Calculated properties

Within the bands' velocities (r²SCAN, with PBEsol's spin-orbit correction), hexagonal zirconium platinum antimonide (Zr6PtSb2) in #189 is found to have a plasma frequency (r2SCAN, with any SOC correction) of 3.19 eV. Within r²SCAN, cubic zirconium tantalum carbide (Zr3TaC4) in #221 is found to have a ρ of 8.35 g cm⁻³, an energy relative to competing phases of 26 meV atom⁻¹, a cohesive energy of 7.87 eV atom⁻¹ and a N(E_F) of 0.20 per eV per atom.